Within HSE06 with spin–orbit coupling, cubic TiS2 (space group Fd-3m) is found to have a undoped Seebeck coefficient (300 K) of -78 μV/K, a undoped Seebeck coefficient (600 K) of -51 μV/K and a undoped Seebeck coefficient (900 K) of -27 μV/K. The F_O–P_Ge complex in quartz-type GeO2 was studied in r2SCAN (remark: F_O–P_Ge(0) has rearranged away from the named sites), where its transition level above valence band (+2/0) equals 2.77 eV. Within r2SCAN with HSE06 band edges, the point defect Al_Ge in tetragonal Ca2Ge7O16 (space group P-4b2) (4g site at (0.37, 0.87, 0), under growth conditions most favorable to the defect) is found to have a formation energy with Fermi level at valence band top (charge 0) of 1.81 eV. The 193Ir Mössbauer effect in tetragonal Fe5Ir2Rh (space group I4/mmm) was studied in r2SCAN, where its quadrupole splitting (Ir) equals -0.61 mm/s, its field gradient Vzz (Ir) equals -3.89 ×10²¹ V/m² and its field gradient's asymmetry (Ir) equals 0.34. Within r2SCAN, the 193Ir Mössbauer spectrum of NiIrGe2 (space group Pmn21) is found to have a quadrupole splitting (Ir) of 2.23 mm/s, a field gradient Vzz (Ir) of 14.4 ×10²¹ V/m² and a field gradient's asymmetry (Ir) of 0.08. C8H12Cl4FeN6 (space group P-1) was studied in r2SCAN+rVV10 shifted to the HSE06 gap, where its refractive index at 589 nm equals 1.34. Within r2SCAN with spin–orbit coupling, monoclinic Ca2CrO6Ru (space group C2/m) is found to have an orbital moments (spins along b, Ru) of -0.014 μB, an orbital moments (spins along [103], Cr) of -0.026 μB and an orbital moments (spins along [103], Ru) of -0.011 μB. monoclinic Cr2Se4Ti (space group C2/m) was studied in r2SCAN with spin–orbit coupling, where its magnetic anisotropy constant equals 0.15 MJ/m³, its magnetic anisotropy energy equals 0.045 meV per magnetic atom, its magnetic anisotropy field equals 0.59 T, its magnetic hardness parameter equals 0.67 and its bound on the energy product equals 85 kJ/m³.